## IrRhCoAl3 (space group P4mm, #99)
PET-OMat-S (machine-learned potential) results
VRH shear modulus G: 108.1 GPa
E_Hill: 273.7 GPa
elastic stiffness constant C11: 317.5 GPa
elastic stiffness constant C12: 135.8 GPa
elastic stiffness constant C13: 133.1 GPa
elastic stiffness constant C33: 320.4 GPa

## WPt2 (space group Immm), Y substituting for Pt, 1 in 18
HSE results
substitutional energy: 2.18 eV

## Y3RhAlIn2Ge2 (space group Ama2, #40)
PET-OMAD-S (machine-learned potential) results
compression modulus: 84 GPa

## La2YNi2B2N3(100) surface (space group I4/mmm, #139), 7.3-Å-thick slab
HISS results
calculated energy band gap: 0.00 eV

## WRhPt3Ni (space group Cmcm), (110) surface, 8.1 Å film
HSE results
remark: doubtful: it includes the strain energy of another functional's geometry
surface energy σ: 1.75 J/m²

## Ti3Sn2N5(100) surface (space group C2/m, #12), 10.0-Å-thick slab
r²SCAN results
density of states N(E) averaged over approximately E_F ± 0.2 eV: 0.219 states/eV per atom

## Sc4Au2CuGa(11-20) surface (space group R-3m, #166), 7.0-Å-thick slab
PET-OMat-S (machine-learned potential) results
surface energy σ: 1.11 J/m²

## GeSiC3 (space group Cm), Sn substituting for C (site 6 of 6), 1 in 18
rSCAN results
density of states N(E) averaged over approximately E_F ± 0.4 eV: 0.097 states/eV per atom

## W2S3Te (space group C2/m), sheet, 2 layers
HSE06+D3(BJ) results
calculated direct gap E_g,dir: 2.010 eV
harmonic average of the effective mass of holes over crystal directions: 0.679 m_0

## Sc8As4S3 (space group C2/m, #12), Ti-on-Sc substitution (next to 2 As and 3 S), on 1 of 16 sublattice sites
HSE results
substitutional energy: 1.52 eV

## V3PO7(11-20) surface (space group R3m, #160), 8.0-Å-thick slab
r²SCAN+D3(BJ)-ATM results
conduction band minimum below the vacuum level: 4.13 eV

## SrY2Ni4Ga2(010) surface (space group C2/m, #12), 8.1-Å-thick slab
GGA-PBEsol results
density of states N(E) averaged over approximately E_F ± 0.2 eV: 0.873 states/eV per atom

## CaTi2Ir2 (space group I4/mmm), neutral Ca vacancy, 25-atom cell, from the pure elements
r²SCAN+SOC results
remark: doubtful: it includes the strain energy of another functional's geometry
formation enthalpy: 3.53 eV

## Ti2GaC (space group R-3m, #166), neutral Ti antisite on the Ga site, 28-atom cell, chemical potentials of the pure elements
BEEF-vdW results
remark: doubtful: it includes the strain energy of another functional's geometry
formation enthalpy: 1.51 eV

## Ru3Ir2Ni(11-20) surface (space group P3m1, #156), 6.7-Å-thick slab
SevenNet-l3i5 (machine-learned potential) results
surface energy σ: 2.34 J/m²

## zirconium monosulfide (space group P4/nmm, #129), Hf-on-Zr substitution, on 1 of 16 sublattice sites
OFR2 results
density of states N(E) averaged over approximately E_F ± 0.4 eV: 0.601 states/eV per atom

## Fe7InC2 (space group Fm-3m, #225)
r²SCAN results
compression modulus: 168 GPa

## NbCoTe2 (space group Cmce, #64), freestanding sheet, 1 ML
GGA-PBEsol results
calculated energy band gap: 0.00 eV

## Mn3Au4(110) surface (space group I4/mmm, #139), 4.7-Å-thick slab
r²SCAN results
remark: not the ground state
workfunction: 4.44 eV

## Rb2CdGe (space group Cmcm), P substituting for Ge, 1 in 8
SG4 results
calculated occupied-unoccupied gap: 0.000 eV

## Mn2IrAl(110) surface (space group F-43m, #216), 8.3-Å-thick slab
HSE results
density of states N(E) averaged over approximately E_F ± 0.2 eV: 0.350 states/eV per atom
spin polarization near the Fermi level: -1.27 %
highest spin magnetic moment among all atomic sites: 4.410 Bohr magnetons

## Sr2Pt3AuSi4 (space group P-4m2, #115), Li-on-Au substitution, on 1 of 4 sublattice sites
r²SCAN results
density of states N(E) averaged over approximately E_F ± 0.4 eV: 0.404 states/eV per atom

## Pt2AuPd5 (space group I4/mmm, #139)
PET-OMAD-S (machine-learned potential) results
elastic stiffness constant C44: 73.04 GPa
maximum zone-centre vibrational frequency of the computational cell: 227.8 cm^-1
Poisson's ratio (Hill): 0.393
v_L (polycrystal): 4.156 km/s
transverse elastic wave velocity in the polycrystal: 1.744 km/s
Θ_D (elastic): 238.6 K

## Co3Ag3Cu (space group R3m), (11-20) surface, 4.0 Å film
GGA-PBEsol results
total magnetic moment per atom: 0.79 μ_B/atom

## Ba3CaTe2Se2 (space group Cmmm, #65)
r²SCAN results
harmonic average of the effective mass of holes over crystal directions: 0.431 m_0
enthalpy of mixing ΔH_mix from the Cmmm end members Ba3CaSe4 and Ba3CaTe4: 52.89 meV/atom

## GaAl3P2As2 (space group P3m1, #156), neutral Al vacancy (next to 1 As and 3 P), 32-atom supercell
r²SCAN results
mean outward relaxation of the nearest neighbours around the defect: 0.038 Å
largest host-atom relaxation distance: 0.294 Å

## Cd2Zn3HgS3Se3 (space group Cm, #8)
SOGGA11-X results
remark: doubtful: it includes the strain energy of another functional's geometry
enthalpy of mixing ΔH_mix from the Cm end members Cd2Hg4S3Se3 and Cd2Zn4S3Se3: 4.179 meV/atom

## YZrCo2 (space group P4/mmm), Ca substituting for Y, 1 in 8
HISS results
density of states N(E) averaged over approximately E_F ± 0.4 eV: 0.452 states/eV per atom
spin polarization near the Fermi level: 15.17 %
total magnetic moment per cell: 9.896 Bohr magnetons
highest spin magnetic moment among all atomic sites: 1.688 Bohr magnetons

## titanium disilicide (space group P3212, #153), Ge-on-Ti substitution, on 1 of 9 sublattice sites
HSE results
substitutional energy: 4.32 eV

## FeIr2Rh(100) surface (space group I4/mmm, #139), 5.7-Å-thick slab
r²SCAN+rVV10 results
total magnetic moment per atom: 1.00 μ_B/atom

## V5WRu4 (space group P4/mmm), (101) surface, 11.7 Å film
HSE results
calculated energy band gap: 0.00 eV

## Ba2OsH6(111) surface (space group Fm-3m, #225), 18.4-Å-thick slab
rVV10 results
remark: doubtful: it includes the strain energy of another functional's geometry
surface energy σ: 0.54 J/m²